DFT results

| crystal | space group | case | theory | remark | result |
|---|---|---|---|---|---|
| triclinic CaAg₂ZnF₈ | P1̄, #2 | - | r2SCAN meta-GGA | - | max. phonon frequency 528 cm^-1; highest long-wavelength LO phonon frequency ω_LO 528 cm^-1; average phonon wavenumber 230 cm^-1; Debye characteristic temperature from the first moment of the phonon spectrum 441 K; largest gap in the vibrational density of states (VDOS) 0 cm^-1; ZPVE 42.7 meV/atom |
| monoclinic BaYGaS₄ | P2₁/m, #11 | p-type conduction | r2SCAN + SOC | - | 900 K Seebeck coefficient when doped to 1e+18 carriers per cubic centimeter 688 μV/K; 900 K Seebeck coefficient when doped to 1e+19 carriers per cubic centimeter 490 μV/K; 900 K Seebeck coefficient when doped to 1e+20 carriers per cubic centimeter 293 μV/K; 900 K Seebeck coefficient when doped to 1e+21 carriers per cubic centimeter 102 μV/K |
| hexagonal CuH | P6₃mc, #186 | - | HSE06 + SOC | - | intrinsic carrier concentration n_i at T = 900 K 1.3e+16 cm^-3 |
| GaGeS | R-3m | holes | HSE06 + SOC | - | 600 K Seebeck coefficient when doped to 1e+18 carriers per cubic centimeter 478 μV/K; 600 K Seebeck coefficient when doped to 1e+19 carriers per cubic centimeter 284 μV/K; 600 K Seebeck coefficient when doped to 1e+20 carriers per cubic centimeter 121 μV/K |
| cubic perovskite CsSrF₃ | - | - | r2SCAN meta-GGA | - | largest ω_LO among the polar modes 417 cm^-1 |
| Mg3HgO4 | Cmmm | electrons | HSE06 + SOC | - | maximum power factor divided by relaxation time at room temperature 2.1 ×10¹⁰ W/(m K² s); maximum power factor divided by relaxation time at 600 K 5.9 ×10¹⁰ W/(m K² s); maximum power factor divided by relaxation time at 900 K 11 ×10¹⁰ W/(m K² s) |
| BaSn2 | P-3m1 | - | r2SCAN + SOC | The undoped crystal's own electrons and holes change the coefficient by 10 μV/K or more up to 10¹⁹ per cm³ at 300 K, up to 10²⁰ at 600 K and up to 10²⁰ at 900 K, and the second set's often at heavier doping and lower temperature too. Those values, of which some even have their sign reversed, hang on the overlap, and on giving electrons and holes the same relaxation time. r2SCAN can close a real gap. HSE06 gives these bands no gap | σ/τ at zero doping and T = 300 K 5.8 ×10¹⁸ per Ω m s; σ/τ at zero doping and T = 600 K 13 ×10¹⁸ per Ω m s; σ/τ at zero doping and T = 900 K 21 ×10¹⁸ per Ω m s |
| monoclinic SrCa₅Se₆ | C2/m, #12 | calculated at 600 K | r2SCAN+rVV10 | - | lattice contribution to the thermal conductivity parallel to a 4.5 W/m-K; lattice thermal conductivity along [010] 4.3 W/m-K; κ_L,c 4.6 W/m-K |
| monoclinic V₂MoO₈ | C2/m, #12 | - | r2SCAN + SOC | The undoped crystal's own electrons and holes change the coefficient by 10 μV/K or more up to 10²⁰ per cm³ at 300 K, up to 10²¹ at 600 K and up to 10²¹ at 900 K, and the second set's often at heavier doping and lower temperature too. Those values, of which some even have their sign reversed, hang on the gap, and on giving electrons and holes the same relaxation time. r2SCAN usually makes a gap too narrow. HSE06 gives these bands a gap of 0.82 eV | intrinsic carrier concentration n_i at room temperature 6.8e+18 cm^-3; intrinsic carrier concentration n_i at T = 600 K 4e+19 cm^-3; intrinsic carrier concentration n_i at T = 900 K 8.6e+19 cm^-3 |
| MoO3 | Cmcm | - | r2SCAN + SOC | The undoped crystal's own electrons and holes change the coefficient by 10 μV/K or more up to 10¹⁸ per cm³ at 300 K, up to 10²⁰ at 600 K and up to 10²⁰ at 900 K, and the second set's often at heavier doping and lower temperature too. Those values, of which some even have their sign reversed, hang on the gap, and on giving electrons and holes the same relaxation time. r2SCAN usually makes a gap too narrow. HSE06 gives these bands a gap of 1.10 eV | S_undoped(300 K) with DOS scattering -607 μV/K; S_undoped(600 K) with DOS scattering -320 μV/K; S_undoped(900 K) with DOS scattering -230 μV/K |
| orthorhombic Mg₁₄CdZnO₁₆ | Pmmm, #47 | p-type conduction | HSE06 + SOC | - | 600 K Seebeck coefficient when doped to 1e+18 carriers per cubic centimeter 585 μV/K; 600 K Seebeck coefficient when doped to 1e+19 carriers per cubic centimeter 386 μV/K; 600 K Seebeck coefficient when doped to 1e+20 carriers per cubic centimeter 189 μV/K; 600 K Seebeck coefficient when doped to 1e+21 carriers per cubic centimeter 29 μV/K |
| tetragonal AgAlSiTe₄ | I4̄, #82 | - | r2SCAN+rVV10 and r2SCAN | - | longitudinal e_max 0.07 C/m²; largest longitudinal piezoelectric modulus d 1.4 pC/N; highest piezoelectric d constant for shear deformation 2.8 pC/N; magnitude of the hydrostatic piezoelectric coefficient d_h 0.0 pC/N; largest longitudinal piezoelectric voltage constant 15.3 mV m/N; max. thickness-mode k² 0.1 % |